Simulation summary

r²SCAN gives L10 TiRh (remark: the magnetic order is undecided) a maximum atomic magnetic moment μ_max of 0.28 μB, a saturation magnetization of 0.00 T, a magnitude of the spin polarization at the Fermi level of 0.00 % and a ferromagnetic stabilization energy relative to the lowest competing magnetic order of -2 meV per magnetic atom. r²SCAN gives Sm₂PtGe₂ (C2/m, no. 12) (remark: 4f moments left out; the magnetic order is undecided) a maximum atomic magnetic moment μ_max of 0.07 μB, a saturation magnetization of 0.02 T, a magnitude of the spin polarization at the Fermi level of 30 % and a ferromagnetic stabilization energy relative to the lowest competing magnetic order of 2 meV per magnetic atom.